Within RPBE//r2SCAN+rVV10, the reaction O-SiH2(NHtBu)* + O3 → O-SiH(NHtBu)(OOOH)* (oxidant's insertion; following O-H* + SiH2(NHtBu)2 → O-SiH2(NHtBu)* + tBuNH2; the grafted Si is bonded to one O of the surface) on SiO2(101) surface (α-cristobalite) bearing 4.9 OH/nm² as single silanols (1.63 nm² cell) (remark: not checked against measurements) is found to have an adsorption energy before reaction (negative if bound) of 0.12 eV, a reaction energy (from the separated reactants to the product) of -2.88 eV and a reaction energy (from the separated reactants to the product, at the best site found) of -2.77 eV.
The reaction Ge2H6(g) → GeH3* + GeH3* (dissociative adsorption) at two top atoms that face each other across a trough (bare Si and bare Si) on otherwise hydrogen-covered silicon (110) surface (1.25 nm² cell) was studied in r2SCAN+rVV10 (remark: not checked against measurements), where its adsorption energy before reaction (negative if bound) equals -0.31 eV and its reaction energy (from the separated reactants to the product) equals -2.35 eV.
Within ωB97M-V//r2SCAN+rVV10, the reaction O-H* + InMe3 → O-InMe2* + CH4 (first ligand exchange) on monoclinic ZrO2(-111), hydroxylated with 2.3 nm⁻² terminal OH, 2.3 nm⁻² bridging OH and 2.3 nm⁻² H2O (1.33 nm² cell) (remark: not checked against measurements; other bonds change too) is found to have an adsorption energy before reaction (negative if bound) of -1.12 eV.
Within RPBE//r2SCAN+rVV10, the reaction SiF4(g) → SiF3* + F* (dissociative adsorption; the two halves go to the two atoms of one dimer) at whichever two nearby dimer atoms give the lowest path (bare Ge and bare Ge) on clean Ge(001)-2×1 (2.56 nm² cell) (remark: not checked against measurements) is found to have an adsorption energy before reaction (negative if bound) of 0.09 eV and a reaction energy (from the separated reactants to the product) of 0.02 eV.
The etch step (*Ge)2(*SiH)Ge• + CH3F(g) → (*Ge)2(*SiH)GeF + CH3(g) (the dangling bond taking F from CH3F) on H-covered Si0.5Ge0.5(100) surface (2×1, 1 H on each dimer atom) (1.22 nm² cell) was studied in HSE06-D3(BJ)//r2SCAN+rVV10 with a ωB97M-V cluster correction (remark: not checked against measurements; one random arrangement of the alloy), where its adsorption energy before reaction (negative if bound) equals -0.21 eV, its reaction energy (from the separated reactants to the separated products) equals 0.09 eV, its reaction energy (from the separated reactants to the adsorbed products, before desorption) equals -0.07 eV and its desorption energy of the gaseous product equals 0.16 eV.
Within HSE06-D3(BJ)//r2SCAN+rVV10 with a CCSD(T) cluster correction, the etch step H(g) → H (on the site's neighbour N), with none of the surface's bonds parted (the first reaction of H• near the Si-N back bond (to *NH) of (*N)2(*NH)SiF) on amorphous Si3N4 with 4.3 F and 4.3 NH per nm² (near the site: one N that starts bonded to H at 1.01, Si at 1.69 and Si at 1.71 Å, 1.16 nm² cell) (remark: not checked against measurements; one patch of a glass that a learned potential made; one site of one small amorphous model; the surface is metastable, as it has a lower form) is found to have an adsorption energy before reaction (negative if bound) of -0.01 eV.
The reaction N-GaMe2* + N2H4 → N-GaMe(NHNH2)* + CH4 (co-reactant's ligand exchange; following N-H* + GaMe3 → N-GaMe2* + CH4; the grafted Ga is bonded to one N and one NH2 of the surface) on GaN(10-10) passivated with one NH2 group per top-layer Ga and one H atom per top-layer N (0.99 nm² cell) was studied in rev-vdW-DF2//r2SCAN+rVV10 (remark: not checked against measurements), where its adsorption energy before reaction (negative if bound) equals -0.56 eV, its reaction energy (from the separated reactants to the separated products) equals -0.76 eV, its reaction energy (from the separated reactants to the adsorbed products, before desorption) equals -0.91 eV and its desorption energy of the gaseous product equals 0.16 eV.
The ligand transfer F* + Al(CH3)3 → CH3* + AlF(CH3)2, which hands CH3 to a top Al atom (originally bonded to 2 O and 2 F; already with 2 CH3 in place of as many F) on F-terminated α-Al2O3(0001) (10.2 F/nm²) (1.37 nm² cell) was studied in r2SCAN+rVV10 (remark: not checked against measurements; the starting surface has a lower form), where its adsorption energy before reaction (negative if bound) equals -1.16 eV and its reaction energy (from the separated reactants to the adsorbed products, before desorption) equals 0.54 eV.